First-principles data

Task: estimate the r2SCAN meta-GGA result for a (100)-oriented Gd3ZnO surface (Pm-3m) (outermost layer Gd2O, subsurface GdZn and, on the other side, outermost layer GdZn, subsurface Gd2O).
Answer: mean surface energy γ 0.97 J m-2 and average of the principal surface stresses (mean of both faces, tension positive) 0.9 N/m

Q: What does r2SCAN meta-GGA give for a (001)-oriented Zr4CuP surface (P4/mcc) (outermost layer 4 Zr, subsurface CuP and, on the other side, outermost layer CuP, subsurface 4 Zr)?
A: The mean surface energy γ is 1.80 J m-2 and the average of the principal surface stresses (mean of both faces, tension positive) is 0.8 N/m.

Q: What does r2SCAN meta-GGA give for a (001)-oriented D023 zirconium trialuminide surface (outermost layer 2 Al, subsurface Al and, on the other side, outermost layer Al, subsurface Zr)?
A: The mean surface energy γ is 1.70 J m-2 and the average of the principal surface stresses (mean of both faces, tension positive) is -0.1 N/m.

Task: estimate the r2SCAN meta-GGA result for a (0001)-oriented NbMn2 Laves phase surface (outermost layer Nb, subsurface Mn and, on the other side, outermost layer 3 Mn, subsurface Nb).
Answer: mean surface energy γ 2.60 J m-2 and average of the principal surface stresses (mean of both faces, tension positive) 1.0 N/m

Task: estimate the r2SCAN meta-GGA result for the (101) surface of Ni3Pt4Sn (I4/mmm) (ending in Ni over Pt and Ni and, on the other side, ending in Pt over Sn).
Answer: mean surface energy γ 1.99 J m-2 and average of the principal surface stresses (mean of both faces, tension positive) 2.2 N/m

Q: What does r2SCAN meta-GGA give for a (001)-oriented Ti4GeSi3 surface (P21/m) (outermost layer Ti, subsurface Si and, on the other side, outermost layer Ti, subsurface Ge)?
A: The mean surface energy γ is 2.28 J m-2 and the average of the principal surface stresses (mean of both faces, tension positive) is -1.3 N/m.

Q: What does r2SCAN+rVV10 give for the (10-1) surface of La4GeAsSe2 (P2/m) (ending in La2GeSe over La2AsSe and, on the other side, ending in La2AsSe over La2GeSe)?
A: The mean surface energy γ is 0.78 J m-2 and the average of the principal surface stresses (mean of both faces, tension positive) is 0.9 N/m.

Q: What does r2SCAN meta-GGA give for a (001)-oriented alpha-ruthenium tetraphosphide surface (outermost layer P, subsurface Ru and, on the other side, outermost layer 2 P, subsurface P)?
A: The mean surface energy γ is 1.82 J m-2 and the average of the principal surface stresses (mean of both faces, tension positive) is 2.1 N/m.

Q: What does r2SCAN meta-GGA give for a (111)-oriented Heusler Co2TiAl surface (outermost layer half a layer of Co, subsurface Al and, on the other side, outermost layer half a layer of Co, subsurface Ti)?
A: The mean surface energy γ is 2.91 J m-2 and the average of the principal surface stresses (mean of both faces, tension positive) is 2.2 N/m.

Q: What does r2SCAN meta-GGA give for the (01-12) surface of Ca2Pd3Al (R-3m) (ending in Ca over 2 Pd and, on the other side, ending in PdAl over Ca)?
A: The mean surface energy γ is 1.11 J m-2 and the average of the principal surface stresses (mean of both faces, tension positive) is 1.5 N/m.

Task: estimate the r2SCAN+rVV10 result for the (001) surface of In2Te2Se (Cc) (ending in half a plane of In over Se, 2 Te and 2 In and, on the other side, ending in half a plane of In over 2 Te, Se and 2 In).
Answer: mean surface energy γ 0.67 J m-2 and average of the principal surface stresses (mean of both faces, tension positive) 0.4 N/m

Task: estimate the r2SCAN meta-GGA result for a (001)-oriented Ta5Mn surface (P4/mmm) (outermost layer Ta, subsurface Ta and Ta and, on the other side, outermost layer Ta, subsurface Ta and Mn).
Answer: mean surface energy γ 3.05 J m-2 and average of the principal surface stresses (mean of both faces, tension positive) 4.2 N/m

Q: What does r2SCAN meta-GGA give for a (010)-oriented ScZr2Cu3Al3 surface (Amm2) (outermost layer half a layer of ScCuAl, subsurface Al)?
A: The mean surface energy γ is 1.99 J m-2 and the average of the principal surface stresses (mean of both faces, tension positive) is 1.2 N/m.

Task: estimate the r2SCAN meta-GGA result for a (10-11)-oriented Sr6Rh5O15 surface (R32) (outermost layer half a layer of O, subsurface Sr and, on the other side, outermost layer half a layer of O, subsurface O).
Answer: mean surface energy γ 1.25 J m-2 and average of the principal surface stresses (mean of both faces, tension positive) 1.4 N/m

Q: What does r2SCAN meta-GGA give for the (100) surface of PrFe4Sb12 (Im-3) (ending in 4 Sb over 4 Fe and, on the other side, ending in PrSb4 over 4 Sb)?
A: The mean surface energy γ is 0.73 J m-2 and the average of the principal surface stresses (mean of both faces, tension positive) is 0.1 N/m.

Task: estimate the r2SCAN meta-GGA result for a (001)-oriented Zr3Cu surface (P4/mmm) (outermost layer Cu, subsurface Zr and, on the other side, outermost layer Zr, subsurface Zr and Zr).
Answer: mean surface energy γ 1.80 J m-2 and average of the principal surface stresses (mean of both faces, tension positive) 1.1 N/m